Computed values

Compound  Symmetry  Case  Theory  Remark  Density of states at the Fermi level [states/(eV atom)]
Cu  Fm-3m  randomly placed F atoms on Cu sites, 12.0 per 100 lattice sites  DFT-PBEsol  the lattice partly rebuilt itself on relaxing  0.26
Ni2Si  Pnma  free-standing 0.64 nm diameter [001] nanowire, 21 atoms per repeat, as Ni14Si7  DFT-r2SCAN  magnetic here, unlike the bulk, perhaps spuriously; functionals differ widely on its moments; another spin state competes; another spin state is nearly tied, and may conduct very differently  0.371